{"compound": "InGa5N6", "space_group": "R3", "system": "Ni substituting for Ga (site 3 of 3), 1 of 10 replaced", "method": "RPBE", "remark": "doubtful: it includes the strain energy of another functional's geometry", "substitutional energy [eV]": 2.86}